DFT results

gadolinium-doped Hf0.5Zr0.5O2 in the polar Pca2_1 phase, Gd on 6.25% of cation sites with compensating V_O on 1.56% of O sites, stress-free, one Hf15Zr15Gd2O63 SQS, homogeneous ferroelectric reversal along the tetragonal-mediated path / HSE06 on r²SCAN+rVV10 geometries (remark: not checked against measurements; the tetragonal structure is distorted) / polarisation switching barrier 48.2 meV per formula unit
Pca2₁ ZrO2 with 6.25% Ti on the cation sites, (001) layer under equibiaxial strain of 0%, one Zr30Ti2O64 special quasi-random cell, domain-wall-free switching through Pbcm with oxygen displaced across the cation layers / r²SCAN (remark: not checked against measurements) / polarisation switching barrier 136.2 meV per formula unit / energy of the switched state referenced to the as-built state, dopants staying on the same sites 0.2 meV per formula unit / switched charge density along c divided by two (P_s) 71.4 μC/cm²
Pca2₁ Hf0.5Zr0.5O2 with 6.25% Ti on the cation sites, (001) layer under equibiaxial strain of -3%, one Hf15Zr15Ti2O64 special quasi-random cell, domain-wall-free switching through Pbcm with oxygen displaced across the cation layers / HSE06 on r²SCAN+rVV10 geometries (remark: not checked against measurements) / polarisation switching barrier 115.3 meV per formula unit
wurtzite GaN doped with 8.33% Gd on the cation sites, uniform switching path through layered-hexagonal, (0001) film, ε_biax = -3%, one quasirandom Ga44Gd4N48 cell / PBEsol (remark: not checked against measurements) / polarisation switching barrier 565.2 meV per formula unit / energy of the switched state referenced to the as-built state, dopants staying on the same sites 0.2 meV per formula unit
aluminum- and scandium-doped Pca2_1 HfO2 with the two dopants on 3.12% and 3.12% of the cation sites respectively and 1.56% of the O sites vacant for charge compensation, stress-free, one Hf30AlScO63 SQS, homogeneous ferroelectric reversal along the tetragonal-mediated path / r²SCAN (remark: not checked against measurements) / polarisation switching barrier 64.1 meV per formula unit / energy of the switched state referenced to the as-built state, dopants staying on the same sites 17.3 meV per formula unit / switched charge density along c divided by two (P_s) 47.3 μC/cm²
Pca2₁ HfO2 with 12.5% Sn on the cation sites, fully relaxed at zero stress, one Hf28Sn4O64 special quasirandom structure, uniform switching path that exchanges the polar and spacer layers / r²SCAN+rVV10 (remark: not checked against measurements) / polarisation switching barrier 49.3 meV per formula unit / energy of the switched state referenced to the as-built state, dopants staying on the same sites 0.7 meV per formula unit / switched charge density along c divided by two (P_s) 50.6 μC/cm²
nickel-doped Hf0.5Zr0.5O2 in the polar Pca2_1 phase, Ni on 9.38% of cation sites with compensating V_O on 4.69% of O sites, stress-free, one Zr15Hf14Ni3O61 SQS, homogeneous ferroelectric reversal along the tetragonal-mediated path / r²SCAN (remark: not checked against measurements) / polarisation switching barrier 34.4 meV per formula unit / energy of the switched state referenced to the as-built state, dopants staying on the same sites 29.6 meV per formula unit / switched charge density along c divided by two (P_s) 41.8 μC/cm²
cadmium-doped ZrO2 in the polar Pca2_1 phase, Cd on 3.12% of cation sites with compensating V_O on 1.56% of O sites, zero stress, single Zr31CdO63 SQS, lowest-energy unconstrained switching path found, 32 f.u. reversed / PBEsol (remark: not checked against measurements) / polarisation switching barrier 28.1 meV per formula unit
calcium-doped Hf0.5Zr0.5O2 in the polar Pca2_1 phase, Ca on 3.12% of cation sites with compensating V_O on 1.56% of O sites, (001)-oriented film at +2% biaxial strain, single Zr16Hf15CaO63 special quasirandom structure, lowest unconstrained polarization-switching path found for 32 formula units / r²SCAN (remark: not checked against measurements; the path passes a structure below both polar states; its saddle is one of uniform reversal) / polarisation switching barrier 10.1 meV per formula unit
polar o-HfO2 co-doped with cation-site Nb (12.5%) and anion-site N (6.25%), fully relaxed at zero stress, one Hf28Nb4O60N4 special quasirandom structure, uniform switching path that exchanges the polar and spacer layers / r²SCAN+rVV10 (remark: not checked against measurements) / polarisation switching barrier 95.1 meV per formula unit / energy of the switched state referenced to the as-built state, dopants staying on the same sites 37.7 meV per formula unit / switched charge density along c divided by two (P_s) 55.3 μC/cm²
wurtzite Al0.75Sc0.25N doped with 8.33% Ga on the cation sites, (0001)-oriented film at +2% biaxial strain, single Al32Sc12Ga4N48 special quasirandom structure, lowest unconstrained polarization-switching path found for 48 formula units / r²SCAN+rVV10 (remark: not checked against measurements) / polarisation switching barrier 61.2 meV per formula unit
wurtzite Al0.75Sc0.25N doped with 16.7% Ga on the cation sites, (0001)-oriented film at -2% biaxial strain, single Al28Sc12Ga8N48 special quasirandom structure, lowest unconstrained polarization-switching path found for 48 formula units / HSE06 on r²SCAN+rVV10 geometries (remark: not checked against measurements) / polarisation switching barrier 84.1 meV per formula unit
Ca/Zr co-substituted wurtzite AlN with cation-site fractions of 16.7% Ca and 16.7% Zr, fully relaxed, one Al32Ca8Zr8N48 SQS, uniform switching through the layered hexagonal (P6_3/mmc) structure / r²SCAN+rVV10 (remark: not checked against measurements) / polarisation switching barrier 165.2 meV per formula unit / energy of the switched state referenced to the as-built state, dopants staying on the same sites -16.9 meV per formula unit / switched charge density along c divided by two (P_s) 111.0 μC/cm²
Pca2₁ Hf0.5Zr0.5O2 with 6.25% Ge on the cation sites, biaxially strained (+1%) (111) film, single Hf15Zr15Ge2O64 SQS, coherent polarization reversal through the tetragonal structure / LDA (remark: not checked against measurements; the tetragonal structure is distorted) / polarisation switching barrier 32.7 meV per formula unit / energy of the switched state referenced to the as-built state, dopants staying on the same sites 13.8 meV per formula unit / switched charge density along c divided by two (P_s) 46.6 μC/cm²
gallium-doped Hf0.5Zr0.5O2 in the polar Pca2_1 phase, Ga on 6.25% of cation sites with compensating V_O on 1.56% of O sites, (001) layer under equibiaxial strain of -2%, one Hf15Zr15Ga2O63 special quasi-random cell, domain-wall-free switching through Pbcm with oxygen displaced across the cation layers / r²SCAN+rVV10 (remark: not checked against measurements) / polarisation switching barrier 121.6 meV per formula unit / energy of the switched state referenced to the as-built state, dopants staying on the same sites 9.5 meV per formula unit / switched charge density along c divided by two (P_s) 69.7 μC/cm²
Pca2_1 ZrO2:Ce (6.25% of cation sites) with the dopants placed in successive adjacent cation planes perpendicular to the polar phase's c axis, mechanically free, Zr30Ce2O64 cell, lowest of the unconstrained pathways found for reversing the polarization of 32 formula units / PBEsol (remark: not checked against measurements; its saddle is one of uniform reversal) / polarisation switching barrier 26.2 meV per formula unit
wurtzite GaN doped with 25% Gd on the cation sites, fully relaxed, one Ga36Gd12N48 SQS, uniform switching through the layered hexagonal (P6_3/mmc) structure / r²SCAN (remark: not checked against measurements) / polarisation switching barrier 340.4 meV per formula unit / energy of the switched state referenced to the as-built state, dopants staying on the same sites 10.2 meV per formula unit
polar orthorhombic ZrO2 (No. 29) with La on 12.5% of cation sites, filling adjacent cation planes perpendicular to the b axis one after another, and compensating vacancies on 3.12% of O sites, mechanically free, Zr28La4O62 cell, lowest of the unconstrained pathways found for reversing the polarization of 32 formula units / HSE06 on r²SCAN+rVV10 geometries (remark: not checked against measurements) / polarisation switching barrier 31.2 meV per formula unit
La,Nb-codoped polar orthorhombic Hf0.5Zr0.5O2 (Pca2₁) with 12.5% La and 12.5% Nb on the cation sites, stress-free, one Hf12Zr12La4Nb4O64 SQS, homogeneous ferroelectric reversal along the tetragonal-mediated path / PBEsol (remark: not checked against measurements) / polarisation switching barrier 12.9 meV per formula unit / energy of the switched state referenced to the as-built state, dopants staying on the same sites -9.8 meV per formula unit / switched charge density along c divided by two (P_s) 48.8 μC/cm²
In,Nb-codoped polar orthorhombic HfO2 (Pca2₁) with 3.12% In and 3.12% Nb on the cation sites, zero stress, single Hf30InNbO64 SQS, lowest-energy unconstrained switching path found, 32 f.u. reversed / r²SCAN+rVV10 (remark: not checked against measurements) / polarisation switching barrier 59.8 meV per formula unit
calcium-doped HfO2 in the polar Pca2_1 phase, Ca on 3.12% of cation sites with compensating V_O on 1.56% of O sites, (001) layer under equibiaxial strain of -2%, one Hf31CaO63 special quasi-random cell, domain-wall-free switching through Pbcm with oxygen displaced across the cation layers / r²SCAN (remark: not checked against measurements) / polarisation switching barrier 157.4 meV per formula unit / energy of the switched state referenced to the as-built state, dopants staying on the same sites -0.1 meV per formula unit / switched charge density along c divided by two (P_s) 66.3 μC/cm²
polar orthorhombic (Pca21) HfO2 with Ce on 6.25% of the cation sites, (111) film at 0% biaxial strain, one quasi-random Hf30Ce2O64 cell, uniform polarization reversal with the polar and spacer layers swapping roles / r²SCAN (remark: not checked against measurements; another path to the same state is lower) / polarisation switching barrier 61.4 meV per formula unit
barium-doped HfO2 in the polar Pca2_1 phase, Ba on 3.12% of cation sites with compensating V_O on 1.56% of O sites, (111)-oriented film at +3% biaxial strain, single Hf31BaO63 special quasirandom structure, lowest unconstrained polarization-switching path found for 32 formula units / r²SCAN+rVV10 (remark: not checked against measurements; the path passes a structure below both polar states) / polarisation switching barrier 21.6 meV per formula unit
wurtzite ZnO doped with 33.3% Mg on the cation sites, (0001)-oriented film at 0% biaxial strain, single Zn32Mg16O48 special quasirandom structure, lowest unconstrained polarization-switching path found for 48 formula units / r²SCAN+rVV10 (remark: not checked against measurements) / polarisation switching barrier 60.5 meV per formula unit